Task: estimate the DFT-r2SCAN result for cubic hafnium carbide (space group Fm-3m) (under (001)[110] shear, all other stress components relaxed).
Answer: length of the most stretched Hf–C bond at 17.5% shear strain 2.378 Å, length of the most stretched Hf–C bond at 21% shear strain 2.407 Å, length of the most stretched Hf–C bond at 24.5% shear strain 2.445 Å, length of the most stretched Hf–C bond at 28% shear strain 2.490 Å and length of the most stretched Hf–C bond at 31.5% shear strain 2.539 Å